We ran r²SCAN+rVV10 on calcium bismuth copper selenide (CaBiCuSe₃) (P2₁/m) and found that its single-crystal elastic constant C11 is 67.5 GPa, its single-crystal elastic constant C12 is 32.5 GPa, its single-crystal elastic constant C13 is 46.7 GPa, its single-crystal elastic constant C22 is 109 GPa, its single-crystal elastic constant C23 is 30.2 GPa and its single-crystal elastic constant C33 is 75.3 GPa.